Calculated properties

ZrO2 (P42/nmc), vanadium (V, which isn't a vacancy) on Zr's site
functional: r2SCAN
local magnetic moment on the V atom in charge state -2, within its PAW sphere: 2.58 Bohr magnetons

ferroelectric orthorhombic HfO2, Hf-site vanadium
functional: r2SCAN
local magnetic moment on the V atom in charge state -2, within its PAW sphere: 2.57 Bohr magnetons